Simulation summary

Within HSE06, the (11-20) facet of hexagonal ZrYB₄ (P6/mmm) (film thickness 8.0 Å) is found to have a computed E_gap of 0.00 eV.

The (100) facet of monoclinic InAgRbCl₆ (C2) (film thickness 10.4 Å) was studied in r2SCAN, where its computed E_gap equals 0.00 eV.

The (10-10) facet of hexagonal ZnPd₅ (P-62m) (film thickness 8.2 Å) was studied in PBEsol, where its computed E_gap equals 0.00 eV.

A sheet of In5GaSe3S3 (Cm) (1 layer) was studied in r²SCAN+D3(BJ)-ATM, where its computed E_gap equals 2.03 eV.

Mg2PdSn2 (I41/amd) was studied in sX-LDA, where its computed E_gap equals 0.00 eV.

Within HSE06, the (010) facet of monoclinic CdCu₂GeSTe₃ (Cm) (film thickness 8.4 Å) is found to have a computed E_gap of 1.58 eV.

Within HSE06, the (0001) facet of rhombohedral Co₃Fe₄ (R-3m) (film thickness 11.3 Å) is found to have a computed E_gap of 0.00 eV.

Within HSE03, the (110) facet of orthorhombic AgYSrSSe₂ (Cmcm) (film thickness 3.9 Å) is found to have a computed E_gap of 1.84 eV.

Within PBEsol, the (100) facet of orthorhombic TaTi (Cmmm) (film thickness 9.3 Å) is found to have a computed E_gap of 0.00 eV.

The (110) facet of tetragonal ScY₂Mg₃ (P4/mmm) (film thickness 7.8 Å) was studied in PBEsol, where its computed E_gap equals 0.00 eV.

Within HISS, a sheet of HgSe (Pnma) (2 layers) is found to have a computed E_gap of 1.58 eV. When bulk HgSe (F-43m) is measured, the band gap is 0.0 eV (zero-gap material).

The (100) facet of orthorhombic Fe₂LaPN (Cmcm) (film thickness 5.6 Å) was studied in PBEsol, where its computed E_gap equals 0.00 eV.

Within PBEsol+SOC, cubic AlNiPdRh (F-43m) is found to have a computed E_gap of 0.00 eV.

hexagonal RuO₃ (P6₃22) was studied in HSE12, where its computed E_gap equals 0.00 eV.

The (10-10) facet of hexagonal Ga₃FeNb₂ (P6₃/mmc) (film thickness 8.7 Å) was studied in HISS, where its computed E_gap equals 0.00 eV.

monoclinic Hg₃CdMgO₅ (Cm) was studied in vdW-DF-C09, where its computed E_gap equals 0.00 eV.